Calculated properties

When an O atom (bonded to 2 In and 1 Zn at 1.87 to 2.04 Å) in melt-quenched amorphous InGaZnO4 (quench rate 3 K/ps) (defect-free quenched configuration #5) is calculated with LAK on r2SCAN geometries (remark: such values missed their lab check; a learned potential made the glass), the ¹⁷O C_Q is 4.20 MHz.